First-principles data

crystal & symmetry & case & theory & computed band gap [eV] \\
\hline
tetragonal InAl$_{2}$P$_{2}$As & I-4m2, tetragonal & - & GGA-PBEsol & 1.4 \\
trigonal Zr$_{3}$Se$_{2}$Te$_{4}$ & P-3m1, trigonal & - & HSE06+D3(BJ) & 0.0 \\
cubic IrPS & P2$_{1}$3, cubic & +2.4% [001] uniaxial strain & MS0 & 2.4 \\
monoclinic ordered Hf$_{0.5}$Zr$_{0.5}$STe & Cm, monoclinic & +2% (100) biaxial strain, out-of-plane dimension fixed & HSE06+D3(BJ) & 0.4 \\
cubic ordered Mg$_{0.5}$Cd$_{0.5}$In$_{2}$O$_{4}$ & F-43m, cubic & - & evGW0@PBEsol & 2.8 \\
tetragonal La$_{2}$O$_{2}$Se & I4/mmm, tetragonal & +0.5% (001) biaxial strain & HSE06 & 3.5 \\
AlTe & R-3m & -1.5% biaxial strain in the (0001) plane & HSE06+D3(BJ) & 1.6 \\
monoclinic ordered Ba$_{0.2}$Sr$_{0.6}$Ca$_{0.2}$Te & Cm, monoclinic & - & r²SCAN & 2.0 \\
BaGa & C2/m & - & HSE06 & 0.0 \\
ScIr2Ga & Fm-3m & +1% biaxial strain in the (110) plane & r²SCAN & 0.0 \\
cubic LaScGa$_{2}$ & Fm-3m, cubic & - & HSE06 & 0.0 \\
monoclinic ordered Sc$_{0.5}$Al$_{0.5}$N & C2/m, monoclinic & -1% [100] uniaxial strain & HSE06 & 1.9 \\